First-principles data

## BaHfSbBi (R3m)
PET-OMat-S (machine-learned potential) results
lowest optical-branch frequency at the BZ center (negative for an imaginary mode): 70.22 1/cm

## ZnSiN2 (P3m1)
PBE results
lowest optical-branch frequency at the BZ center (negative for an imaginary mode): 164.1 1/cm

## BeAgGaS$_3$ (P$\bar{1}$)
LDA results
lowest optical-branch frequency at the BZ center (negative for an imaginary mode): 41.18 1/cm

## ordered In$_{0.25}$Ga$_{0.75}$Se (P2$_1$/m)
PBE+D3(BJ) results
lowest optical-branch frequency at the BZ center (negative for an imaginary mode): 17.71 1/cm

## Sn$_3$SSe$_5$ (R3)
PET-OMat-S+D3(BJ) (machine-learned potential) results
lowest optical-branch frequency at the BZ center (negative for an imaginary mode): 62.54 1/cm

## Ni2GeSi (P21)
PET-OMat-S (machine-learned potential) results
lowest optical-branch frequency at the BZ center (negative for an imaginary mode): 87.57 1/cm

## CdSnPAs (R3m)
PBEsol results
lowest optical-branch frequency at the BZ center (negative for an imaginary mode): 41.18 1/cm

## RhCo$_2$ (P$\bar{3}$m1)
SevenNet-0 (machine-learned potential) results
lowest optical-branch frequency at the BZ center (negative for an imaginary mode): 87.39 1/cm

## WMoSi4 (Cmmm)
SevenNet-0 (machine-learned potential) results
lowest optical-branch frequency at the BZ center (negative for an imaginary mode): 79.57 1/cm

## ordered HfS$_{1.5}$Se$_{0.5}$ (Cm)
PBEsol+D3(BJ) results
lowest optical-branch frequency at the BZ center (negative for an imaginary mode): 59.65 1/cm

## GeSb$_2$Se$_2$Te$_2$ (R$\bar{3}$m)
SevenNet-l3i5 (machine-learned potential) results
lowest optical-branch frequency at the BZ center (negative for an imaginary mode): -79.08 1/cm

## ordered TaAs$_{0.5}$P$_{0.5}$ (Imm2)
PET-OMAD-S (machine-learned potential) results
lowest optical-branch frequency at the BZ center (negative for an imaginary mode): 125.4 1/cm